Computed values

TaTe5 (#63)
functional: r²SCAN+rVV10
B0: 23 GPa

Sb2TeS2 (#166)
functional: optB86b-vdW
formation energy per atom: -0.16 eV atom⁻¹

Nb2Ta2Ti (#12)
functional: r2SCAN meta-GGA
density: 11.09 g/cm3
energy above the convex hull of competing phases: 29 meV per atom
cohesive energy: 6.67 eV atom⁻¹
electronic DOS g(EF): 1.55 per eV per atom

CuZr3P8O28 (#1)
functional: r2SCAN meta-GGA
B0: 32 GPa

Ga3Fe5 (#65), (110) slab
functional: r2SCAN meta-GGA
workfunction: 4.50 eV

pyrite-type FeTe2 (Pa-3), (100) surface, slab: large
functional: r2SCAN meta-GGA
DFT-r2SCAN adsorption energy of atomic oxygen: 1.43 eV

CaNdMnTiO6 (Pc)
functional: HSE06, on the structure from r²SCAN+U, of the electrons alone, at long wavelengths
birefringence: 0.070
optical refractive index: 2.237

Zn(N3)2 (P21/c), (010) surface
functional: r²SCAN+rVV10
γ_surf: 0.19 J/m2